DFT results

Stillinger-Weber (force field) run on trigonal ordered ZnS0.5Te0.5 (P3m1), biaxially strained by -2% in the (0001) plane finished: energy relative to the unstrained cell = 13.70 meV/atom, mean in-plane stress, positive in tension = -4.711 GPa
LAK run on AlB2N2P (P3m1), +1.5% biaxial strain in the (0001) plane finished: energy relative to the unstrained cell = 5.835 meV/atom, mean in-plane stress, positive in tension = 6.769 GPa